Simulation summary

a mean-field microkinetic model on rev-vdW-DF2 (worse than guessing on published processes) run on thermal ALD of TiSi2 on Si-terminated C49-TiSi2(021) (axes a < c < b) from Ti(CH3CH(CH3)O)4, then Si2Cl6, then H2, doses: 10 Pa for 2 s then 100 Pa for 10 s then 100 Pa for 10 s, with 5 s purges (remark: this model missed its lab check; growth from the precursor alone may be false; the model has no sink for the precursor's carbon, so any that stays limits growth; no growth of TiSi2, with solid C favoured; that may be false, as this functional puts deposition too far uphill) finished: net Si growth per cycle (100 °C) = 0.00 atoms/nm², net Ti growth per cycle (100 °C) = 0.00 atoms/nm²
a mean-field microkinetic model on rev-vdW-DF2 (worse than guessing on published processes) run on Ti5Si3 deposited by thermal ALD on Si/Ti-terminated Ti5Si3(0001), Ti(N(CH3)2)4 then SiH3CH3, doses: 10 Pa for 2 s then 100 Pa for 10 s, with 5 s purges (remark: this model missed its lab check; the model has no sink for the precursor's carbon, so any that stays limits growth; saturation is unsure, as dense layers rebuild the surface; no growth of Ti5Si3, with solid Ti2N favoured; that may be false, as this functional puts deposition too far uphill) finished: net Si growth per cycle (100 °C) = 0.00 atoms/nm², net Ti growth per cycle (100 °C) = 0.00 atoms/nm²